DFT results

| crystal | space group | case | functional | result |
|---|---|---|---|---|
| TaNb3C4 | P-6m2, hexagonal | Vac(Ta)× defect, 32 atoms per supercell, pure elements as reference | PBE | formation energy 4.58 eV |
| W4Mo2Ir3Ag3 | Pm, monoclinic | Vac(Mo)× defect (next to 4 Ag, 4 Ir, 1 Mo and 3 W), 24 atoms per supercell, pure elements as reference | PET-OMat-S (machine-learned potential) | formation energy 1.71 eV |
| TaWMo2P4 | Cm, monoclinic | P(i)× defect, 24 atoms per supercell, pure elements as reference | MACE-MPA-0 (machine-learned potential) | formation energy 3.88 eV |
| Ge3Si (11-20) surface | R3m, rhombohedral | 5.9 Å slab, dangling bonds saturated with H | LDA | electron affinity 3.41 eV |